Computed values

InTa$_{0.1}$Nb$_{0.9}$O$_4$ [#13], randomly mixed alloy | DFT (r2SCAN) | mixing energy: 0.0 meV per atom | symmetric Margules parameter W: -0.003 eV per shared site | crystal density: 6.42 g/cc | relative volume of mixing ΔV$_{mix}$/V$_{Vegard}$: 0.0 %
trigonal AlSiSe$_3$ [#162], P$_\text{Se}$ center, at the chemical potential limit most favorable to the defect | r2SCAN+rVV10 with HSE06 band edges | E$_f$(q = +1, E$_F$ = E$_{VBM}$): 1.15 eV | E$_f$(q = 0, E$_F$ = E$_{VBM}$): 1.54 eV | E$_f$(q = -1, E$_F$ = E$_{VBM}$): 2.51 eV
hexagonal La$_2$O$_3$, (Y$_\text{La}$–Y$_\text{La}$) defect complex | PBE0 | association energy for (Y$_\text{La}$–Y$_\text{La}$)$^{•}$ from Y$_\text{La}^{×}$ + Y$_\text{La}^{•}$ (energy cost of separating the pair): 0.19 eV | association energy for (Y$_\text{La}$–Y$_\text{La}$)$^{×}$ from Y$_\text{La}^{×}$ + Y$_\text{La}^{×}$ (energy cost of separating the pair): 0.03 eV
ZrTiF6 [R-3m], (01-12) surface, ending in F over ZrTiF4, from the bulk band edges | r2SCAN+U | EA: 2.85 eV